[r²SCAN] Zr2Sn (I4/mcm), (101) surface, 10.9 Å film: ⟨dNN⟩ = 2.934 Å, distance between the top and bottom atomic planes of the slab = 9.469 Å, closest atom–atom distance = 2.899 Å
[PBEsol] trigonal IrCo4Ni3(11-20) surface (P3m1), 3.8-Å-thick slab: ⟨dNN⟩ = 2.328 Å, distance between the top and bottom atomic planes of the slab = 2.462 Å, closest atom–atom distance = 2.214 Å
[HSE06] BiF3 (P-3c1), (0001) surface, 3.6 Å film: ⟨dNN⟩ = 2.219 Å, distance between the top and bottom atomic planes of the slab = 2.382 Å, closest atom–atom distance = 2.131 Å
[PBEsol] GdCo2B2, (101) film, approx. thickness 10 Å, Ir instead of the outermost Co: ⟨dNN⟩ = 2.154 Å, thickness d from the bottommost to the topmost atom = 8.790 Å, nearest-neighbour separation between a substitutional atom and the host film = 1.991 Å
[r²SCAN] rhombohedral BaIr2PdGa4(11-20) surface (R-3m), 8.5-Å-thick slab: ⟨dNN⟩ = 2.612 Å, distance between the top and bottom atomic planes of the slab = 6.944 Å, closest atom–atom distance = 2.462 Å
[HSE06] rhombohedral Pb3CdS2Se2(11-20) surface (R-3m), 10.4-Å-thick slab: ⟨dNN⟩ = 2.707 Å, distance between the top and bottom atomic planes of the slab = 8.839 Å, closest atom–atom distance = 2.436 Å
[r²SCAN] hexagonal CaYPt4Sn2(11-20) surface (P-6m2), 9.0-Å-thick slab: ⟨dNN⟩ = 2.750 Å, distance between the top and bottom atomic planes of the slab = 7.029 Å, closest atom–atom distance = 2.664 Å
[r²SCAN] orthorhombic Sc6Au5Ag(0 1 0) surface (Cmmm), 7.2-Å-thick slab: ⟨dNN⟩ = 2.846 Å, distance between the top and bottom atomic planes of the slab = 4.841 Å, closest atom–atom distance = 2.751 Å
[HSE06] rhombohedral KNCO(11-20) surface (R3m), 12.5-Å-thick slab: ⟨dNN⟩ = 1.582 Å, distance between the top and bottom atomic planes of the slab = 10.43 Å, closest atom–atom distance = 1.180 Å
[r²SCAN] Y4Al2O (I4/mmm), (100) surface, 6.8 Å film: ⟨dNN⟩ = 2.647 Å, distance between the top and bottom atomic planes of the slab = 4.955 Å, closest atom–atom distance = 2.280 Å
[r²SCAN] Sr3Zn2Sn4 (C2/m), (010) surface, 9.3 Å film: ⟨dNN⟩ = 2.913 Å, distance between the top and bottom atomic planes of the slab = 7.699 Å, closest atom–atom distance = 2.662 Å
[r²SCAN] orthorhombic ZrPdIn2(0 0 1) surface (Cmcm), 6.9-Å-thick slab: ⟨dNN⟩ = 2.772 Å, distance between the top and bottom atomic planes of the slab = 6.248 Å, closest atom–atom distance = 2.688 Å
[HSE06] rhombohedral Mg2CdZn2Se5(11-20) surface (R3m), 8.2-Å-thick slab: ⟨dNN⟩ = 2.477 Å, distance between the top and bottom atomic planes of the slab = 6.952 Å, closest atom–atom distance = 2.393 Å
[r²SCAN] hexagonal Sc3IrGa5(10-10) surface (P-62m), 11.4-Å-thick slab: ⟨dNN⟩ = 2.611 Å, distance between the top and bottom atomic planes of the slab = 10.20 Å, closest atom–atom distance = 2.549 Å
[PBEsol] tetragonal Co2Fe(1 0 1) surface (I4/mcm), 5.1-Å-thick slab: ⟨dNN⟩ = 2.291 Å, distance between the top and bottom atomic planes of the slab = 4.043 Å, closest atom–atom distance = 2.270 Å
[HSE06] stannite Ag2CdGeSe4(1 0 0) surface, 11.7-Å-thick slab: ⟨dNN⟩ = 2.439 Å, distance between the top and bottom atomic planes of the slab = 12.08 Å, closest atom–atom distance = 2.303 Å
[PBEsol] orthorhombic FeCoNi3(0 0 1) surface (Cmcm), 13.9-Å-thick slab: ⟨dNN⟩ = 2.415 Å, distance between the top and bottom atomic planes of the slab = 12.10 Å, closest atom–atom distance = 2.367 Å
[r²SCAN] orthorhombic HfAuIn(0 0 1) surface (Cmcm), 8.4-Å-thick slab: ⟨dNN⟩ = 2.849 Å, distance between the top and bottom atomic planes of the slab = 7.629 Å, closest atom–atom distance = 2.749 Å
[r2SCAN+D3(BJ)] monoclinic TaPdNiTe3 (P2_1/m), sheet, thickness of 2 layers: ⟨dNN⟩ = 2.578 Å, thickness d from the bottommost to the topmost atom = 11.00 Å, average layer spacing d_avg = 6.976 Å
[HSE06] tetragonal CsNa2TaS4(1 0 0) surface (I-42m), 7.2-Å-thick slab: ⟨dNN⟩ = 2.526 Å, distance between the top and bottom atomic planes of the slab = 6.364 Å, closest atom–atom distance = 2.239 Å
[PBEsol] tetragonal PuIn(1 1 0) surface (P4/mmm), 11.0-Å-thick slab: ⟨dNN⟩ = 3.093 Å, distance between the top and bottom atomic planes of the slab = 8.867 Å, closest atom–atom distance = 3.049 Å
[r²SCAN] Heusler ThAu2In(1 1 0) surface, 5.0-Å-thick slab: ⟨dNN⟩ = 2.985 Å, distance between the top and bottom atomic planes of the slab = 3.119 Å, closest atom–atom distance = 2.917 Å
[r²SCAN] hexagonal HfV6Ge6(10-11) surface (P6/mmm), 11.7-Å-thick slab: ⟨dNN⟩ = 2.552 Å, distance between the top and bottom atomic planes of the slab = 10.54 Å, closest atom–atom distance = 2.336 Å
[HSE06] monoclinic Ba2SbSnP(1 0 0) surface (P2_1/m), 22.1-Å-thick slab: ⟨dNN⟩ = 2.867 Å, distance between the top and bottom atomic planes of the slab = 19.32 Å, closest atom–atom distance = 2.562 Å
[r²SCAN] Sr3Cu2Ge3 (Cmcm), (110) surface, 7.9 Å film: ⟨dNN⟩ = 2.637 Å, distance between the top and bottom atomic planes of the slab = 6.359 Å, closest atom–atom distance = 2.340 Å
[PBEsol] Cr2AlB2 MAB phase(1 0 0) surface, 5.8-Å-thick slab: ⟨dNN⟩ = 2.000 Å, distance between the top and bottom atomic planes of the slab = 4.364 Å, closest atom–atom distance = 1.729 Å
[HSE06] tetragonal MgAg2GeS4(1 0 0) surface (I-4), 5.6-Å-thick slab: ⟨dNN⟩ = 2.311 Å, distance between the top and bottom atomic planes of the slab = 4.654 Å, closest atom–atom distance = 2.181 Å
[PBEsol] MnCo3Ga2 (Cmmm), (010) surface, 11.9 Å film: ⟨dNN⟩ = 2.403 Å, distance between the top and bottom atomic planes of the slab = 10.01 Å, closest atom–atom distance = 2.355 Å
[r²SCAN] orthorhombic TaVSi(0 0 1) surface (Pnma), 15.7-Å-thick slab: ⟨dNN⟩ = 2.486 Å, distance between the top and bottom atomic planes of the slab = 14.14 Å, closest atom–atom distance = 2.422 Å
[HSE06] hexagonal CsRbY2Se4(11-20) surface (P-6m2), 10.4-Å-thick slab: ⟨dNN⟩ = 2.942 Å, distance between the top and bottom atomic planes of the slab = 9.855 Å, closest atom–atom distance = 2.711 Å
[r²SCAN] monoclinic Zr6MoAg(1 0 0) surface (C2/m), 9.3-Å-thick slab: ⟨dNN⟩ = 2.867 Å, distance between the top and bottom atomic planes of the slab = 7.330 Å, closest atom–atom distance = 2.695 Å
[r²SCAN] monoclinic Pt6Ag5(1 0 0) surface (C2/m), 22.1-Å-thick slab: ⟨dNN⟩ = 2.740 Å, distance between the top and bottom atomic planes of the slab = 21.16 Å, closest atom–atom distance = 2.658 Å